Q: What does r²SCAN give for C on O's site next to interstitial H in alpha-quartz SiO2 [P3221] (charge -1, C1 symmetry, atom: the defect's H, with 1 C as neighbours)?
A: The single-atom spring constant k_max along the stiffest direction with all other atoms clamped is 35.0 eV/Å², the second-largest eigenvalue of the single-atom Hessian (all other atoms frozen) is 3.15 eV/Å², the on-site IFC (softest axis, other atoms fixed) is 0.64 eV/Å² and the ΔZPE (H − D, harmonic approximation) is 77 meV.

Q: What does r²SCAN give for the Cl-N pair (Cl_C–N_i) in 4H-silicon carbide [P6_3mc] (4H polytype, charge -1, Cs symmetry, atom: the defect's N, with 3 Si and 1 Cl as neighbours) (remark: further local modes may be missing)?
A: The single-atom spring constant k_max along the stiffest direction with all other atoms clamped is 27.5 eV/Å², the second-largest eigenvalue of the single-atom Hessian (all other atoms frozen) is 23.4 eV/Å² and the on-site IFC (softest axis, other atoms fixed) is 19.1 eV/Å².

Task: estimate the r²SCAN result for the Au-O pair (Au_Si–O_i) in diamond cubic silicon (charge +1, Cs symmetry, atom: the defect's O, with 2 Si as neighbours).
Answer: single-atom spring constant k_max along the stiffest direction with all other atoms clamped 54.8 eV/Å², second-largest eigenvalue of the single-atom Hessian (all other atoms frozen) 3.14 eV/Å² and on-site IFC (softest axis, other atoms fixed) 1.45 eV/Å²